First-principles data

optB88-vdW on rev-vdW-DF2 geometries run on β-Si3N4(0001) with 6.0 OH and 6.0 NH per nm², ordered monolayer of the aminosilane C16H21NSi (O-H* + R-SiMe2(NMe2) → O-SiMe2R* + HNMe2, R = biphenyl-4-yl), 2 molecules per nm², 1 per cell (remark: not checked against measurements) finished: SAM formation energy per molecule vs the unfunctionalized surface and gas-phase precursor (negative if exothermic) = -1.71 eV
r2SCAN+rVV10 on rev-vdW-DF2 geometries run on bare (101)-oriented anatase TiO2 substrate, ordered monolayer of the amine C10H6F17N (R-NH2 → RNH2*, R = 1H,1H,2H,2H-perfluorodecyl), 2.58 molecules/nm², 1 per cell (remark: not checked against measurements) finished: SAM formation energy per molecule vs the unfunctionalized surface and gas-phase precursor (negative if exothermic) = -2.23 eV